anatase TiO2:Sn (6 Sn_Ti per 8 f.u.), single SQS, zero stress, space group C2/m / DD-PBE0 on r2SCAN+rVV10 geometries (remark: not checked against measurements) / calculated band gap 4.62 eV
wurtzite-type Al0.75Sc0.25N with zinc substituted on 2.08% and silicon on 2.08% of the cation sites, 0 GPa, one Al34Sc12SiZnN48 quasirandom supercell, lowest of the unconstrained ferroelectric switching paths found, 48 formula units / HSE06 on r2SCAN+rVV10 geometries / calculated band gap (at the transition state) 4.08 eV
P42/nmc tetragonal Hf0.5Zr0.5O2 containing 6.25% lanthanum and 6.25% phosphorus on the metal sites, no applied stress, one SQS realization with cell contents Hf14Zr14La2P2O64 / r2SCAN+rVV10 (remark: not checked against measurements; the tetragonal cell is distorted, and is tetragonal only on average) / calculated band gap (counting any defect levels) 4.50 eV
rutile TiO2 with 2 Ti replaced by Ce in a supercell of 8 formula units, one SQS realization, zero-stress geometry, s.g. P1 / DD-PBE0 on r2SCAN+rVV10 geometries (remark: not checked against measurements; the rutile cell is partly reconstructed) / calculated band gap 2.94 eV
Gd-doped polar orthorhombic ZrO2 (Pca2₁) with Gd on 6.25% of cation sites and charge-compensating vacancies on 1.56% of O sites, (001) film, -2% biaxial strain, Zr30Gd2O63 SQS cell, homogeneous polarization switching with polar and spacer layers interchanged / HSE06 on r2SCAN+rVV10 geometries (remark: 4f levels left out) / calculated band gap (at the transition state) 5.40 eV
Er-doped polar orthorhombic Hf0.5Zr0.5O2 (Pca2₁) with Er on 6.25% of cation sites and charge-compensating vacancies on 1.56% of O sites, (111) layer biaxially strained by -2%, one Hf15Zr15Er2O63 quasirandom cell, no configurational averaging / HSE06 on r2SCAN+rVV10 geometries (remark: not checked against measurements; 4f levels left out) / calculated band gap (counting any defect levels) 4.87 eV
B1-phase GaN with Zn occupying 4.17% and Ta occupying 2.08% of cation sites, no applied stress, one SQS realization with cell contents Ga45Zn2TaN48 / HSE06 on r2SCAN+rVV10 geometries (remark: this method missed its lab check) / calculated band gap (counting any defect levels) 1.75 eV
La- and W-codoped o-HfO2 (Pca2₁), La at 6.25% and W at 3.12% of the cation sublattice, no applied stress, one SQS realization with cell contents Hf29La2WO64 / HSE06 on r2SCAN+rVV10 geometries (remark: not checked against measurements) / calculated band gap (counting any defect levels) 3.96 eV
layered hexagonal (held flat) AlN with In on 8.33% of the cation sites, clamped to the wurtzite phase's (0001) plane at -3% biaxial strain, one quasi-random Al44In4N48 cell / r2SCAN+rVV10 (remark: the same calculation in HSE06 missed its lab check) / calculated band gap (counting any defect levels) 3.29 eV
anatase cell of 24 TiO2 units in which lanthanum replaces 2 of the titanium atoms and 1 oxygen atom is missing, energetically preferred among the configurations studied, mechanically free, space group No. 25 (Pmm2) / DD-PBE0 on r2SCAN+rVV10 geometries (remark: not checked against measurements; the anatase cell is partly reconstructed; its symmetry isn't settled) / calculated band gap 3.24 eV
w-Al0.67Sc0.33N:In with In at 8.33% of cation sites, no applied stress, one SQS realization with cell contents Al28Sc16In4N48 / HSE06 (remark: this method missed its lab check) / calculated band gap (counting any defect levels) 4.33 eV
non-polar orthorhombic (Pbcn) HfO2 with Be on 3.12% of the cation sites and compensating vacancies on 1.56% of the O sites, stress-free, one quasi-random Hf31BeO63 cell / HSE06 on r2SCAN+rVV10 geometries (remark: not checked against measurements) / calculated band gap (counting any defect levels) 5.75 eV